DFT results

crystal, system, theory, remark, transition level above valence band (-1/-2) [eV], transition level below conduction band (-1/-2) [eV]
h-boron nitride, carbon at the nitrogen position next to the boron vacancy (C_{N}–V_{B}), HSE06 hybrid DFT, C_N–v_B can rearrange into a lower defect, 3.53, 2.02